Computed values

Task: estimate the r2SCAN+D4 result for Ge₂Te₃ in C2, No. 5.
Answer: compression modulus 15 GPa